Simulation summary

compound & functional & remark & n-type Schottky barrier height [eV] & p-type Schottky barrier height [eV] \\
\hline
Al(111) [Fm-3m] contact on Cs$_2$PbCl$_6$(111) [Fm-3m] & r2SCAN+rVV10 with HSE06 band edges & this method failed a lab check: a barrier's change between two metals on one substrate & -0.167 & 2.59 \\
Fm-3m Cu(111) on R-3m NaTlO2(10-14) & r2SCAN+rVV10 with HSE06 band edges & this method failed a lab check: a barrier's change between two metals on one substrate & -0.327 & 2.15 \\
Pt$_2$Ge$_3$(100) [Pnma] contact on Pr$_2$O$_2$Te(101) [I4/mmm] & r2SCAN+rVV10 with HSE06 band edges & this method failed a lab check: a barrier's change between two metals on one substrate; 4f levels left out & 1.23 & 1.02 \\
TiC(100)/1L arsenene contact & r2SCAN+rVV10 with HSE06 band edges & this method failed a lab check: a barrier's change between two contacts, against spectra & 0.706 & 1.40 \\
Ti(10-11) [P6$_3$/mmc] contact on InGa$_3$N$_4$(010) [Cm] [wurtzite (11-20)] & r2SCAN+rVV10 with HSE06 band edges & this method failed a lab check: a barrier's change between two metals on one substrate & 0.0786 & 2.11 \\
NiAl(110) [Pm-3m] contact on Ba$_2$ZnN$_2$(001) [I4/mmm] & r2SCAN+rVV10 with HSE06 band edges & this method failed a lab check: a barrier's change between two metals on one substrate & 0.978 & 0.206 \\
Pd$_{20}$Te$_7$(01-12) [R-3] contact on SrF$_2$(110) [Fm-3m] & r2SCAN+rVV10 with HSE06 band edges & this method failed a lab check: a barrier's change between two metals on one substrate & 4.32 & 4.76 \\
P63/mmc Ru(0001) on R-3m Sr2NI(10-14), fit 2 & r2SCAN+rVV10 with HSE06 band edges & this method failed a lab check: a barrier's change between two metals on one substrate & 1.33 & 1.47 \\
P21/c Co2Al9(101) on P-3m1 Ge2As2Te5(0001) & r2SCAN+rVV10 with HSE06 band edges & this method failed a lab check: a barrier's change between two metals on one substrate & 0.116 & 0.336 \\
Pd(100)/1L TiS$_3$ contact & r2SCAN+rVV10 with HSE06 band edges & this method failed a lab check: a barrier's change between two contacts, against spectra & 0.301 & 0.815 \\
Ta(100) [Im-3m] contact on GeSe(100) [Pnma] & r2SCAN+rVV10 with HSE06 band edges & this method failed a lab check: a barrier's change between two metals on one substrate & 0.0508 & 1.28 \\
Ag(111) [Fm-3m] contact on GaSe(0001) [P6$_3$/mmc] & r2SCAN+rVV10 with HSE06 band edges & this method failed a lab check: a barrier's change between two metals on one substrate & 0.373 & 1.42 \\